First-principles data

| crystal | space group | case | theory | result |
|---|---|---|---|---|
| tetragonal Pd3Ti | I4/mmm | - | DFT (PBEsol) | lowest zone-center optical phonon frequency (negative if imaginary) 141.0 cm^-1 |
| tetragonal Al2CuLiS4 | I-4 | - | r2SCAN meta-GGA | lowest zone-center optical phonon frequency (negative if imaginary) 99.23 cm^-1; ε_∞ (isotropic average) 4.971; long-wavelength index of refraction (isotropic average) 2.229; signed birefringence (n_ε − n_ω) -0.026 |
| VIr3 | Pm-3m | -1.5% uniaxial strain along [001] | SevenNet-l3i5 (machine-learned potential) | lowest zone-center optical phonon frequency (negative if imaginary) 81.43 cm^-1 |
| hexagonal CdNb2C | P6_3/mmc | - | DFT (PBEsol) | lowest zone-center optical phonon frequency (negative if imaginary) 60.61 cm^-1; e-ph resistivity at 300 K (I ∥ ab) 48.20 μΩ·cm; phonon contribution to the c-axis resistivity at 300 K 36.51 μΩ·cm; electron-phonon coupling parameter 0.305; average distance an electron travels between collisions at 300 K 5.888 nm |
| triclinic AuAgBr2Cl2 | P-1 | (001) in-plane biaxial strain of -4.5%, no out-of-plane cell relaxation | r²SCAN+D3(BJ) | lowest zone-center optical phonon frequency (negative if imaginary) 30.68 cm^-1 |
| orthorhombic Pt5Ru | Cmmm | - | DFT-LDA | lowest zone-center optical phonon frequency (negative if imaginary) 105.7 cm^-1 |
| rhombohedral Zn3Mg2Se3Te2 | R3m | - | HSE06 hybrid DFT | lowest zone-center optical phonon frequency (negative if imaginary) 27.79 cm^-1 |
| rhombohedral Ga5N2P3 | R3m | - | DFT (PBEsol) | lowest zone-center optical phonon frequency (negative if imaginary) 57.79 cm^-1 |
| monoclinic ZnSn2MgTe4 | C2/m | - | PET-MAD-S 1.6 (machine-learned potential) | lowest zone-center optical phonon frequency (negative if imaginary) -26.15 cm^-1 |
| monoclinic In2BNP2 | Cm | - | DFT (PBEsol) | lowest zone-center optical phonon frequency (negative if imaginary) 67.24 cm^-1 |
| tetragonal CdPb6Te7 | I4/mmm | - | HSE06 hybrid DFT | lowest zone-center optical phonon frequency (negative if imaginary) -54.84 cm^-1 |
| orthorhombic CuIrLa | Imma | - | HSE06 hybrid DFT | lowest zone-center optical phonon frequency (negative if imaginary) 65.34 cm^-1 |